First-principles data

We ran hybrid DFT (HSE06) on Ba2GeSr2Te2 (I-4, tetragonal) and found that its theoretical VBM–CBM gap is 1.25 eV.
When Cu4Ga3OsTe8 (P-4, tetragonal) is calculated with DFT (r2SCAN), the theoretical VBM–CBM gap is 0.00 eV.
We ran DFT (r2SCAN) on a (3 1 -1)-oriented surface of Ni6Pt (C2/m, monoclinic) and found that its adsorption energy E_ads of H at the r2SCAN level is -0.52 eV, its adsorption energy E_ads of O at the r2SCAN level is -0.01 eV and its r²SCAN adsorption energy difference ΔE_H* − ΔE_O* is -0.51 eV.
We ran DFT (r2SCAN) on a (0 1 0)-oriented surface of SnSrTe2 (Pmn21, orthorhombic) and found that its ionisation energy is 4.73 eV.
When a (10-10)-oriented surface of C18Si17SnTa36 (P-6m2, hexagonal) is calculated with DFT-PBEsol, the specific surface energy is 2.17 J/m^2.
When Hf2O7Sr3 (Ccce, orthorhombic) is calculated with r2SCAN+rVV10, the calculated density is 7.02 g/cc, the energy above the convex hull of competing phases is 14 meV per atom and the energy of cohesion is 6.85 eV per atom.
We ran DFT (r2SCAN) on LiVB3 (R-3m) and found that its total magnetic moment per atom is 0.00 Bohr magnetons per atom.
We ran band alignment in G0W0 (on r2SCAN's bands) on the (001) surface of Rb4Y2ZnHfO8 (Cmce) (remark: the crystal distorts in a learned potential) and found that its G₀W₀ ionization energy (IE) of the lowest-energy facet is 2.33 eV and its EA (G0W0) is -2.90 eV.
When Ba3BrCa4ClH12 (I4mm, tetragonal) is calculated with DFT (r2SCAN), the V/N is 17.7 Å³ per atom.
When Ac2MgSiN4 (P21/m) is calculated with r2SCAN+rVV10, the V/N is 14.7 Å³ per atom.
When a (0 0 1)-oriented surface of GeMnNd (P4/nmm, tetragonal) (slab: large) is calculated with DFT (r2SCAN), the adsorption energy E_ads of H at the r2SCAN level is -0.58 eV, the adsorption energy E_ads of N at the r2SCAN level is -0.88 eV and the r²SCAN adsorption energy difference ΔE_H* − ΔE_N* is 0.30 eV.
When CsScC6Te2 (P21/m) is calculated with r2SCAN+rVV10, the total magnetic moment per atom is 0.00 Bohr magnetons per atom.